Compound, Symmetry, System, Theory, Average DOS within approximately ±0.4 eV of the Fermi level [states/eV per atom]
Pd2InF8, C2/m, "Cl substituting for F (site 3 of 3), 1 in 24", HSEsol, 0.117